Computed values

crystal, space group, functional, V/N [Å³ per atom]
lutetium oxide chloride (LuOCl), P4/nmm, DFT (LDA), 15.1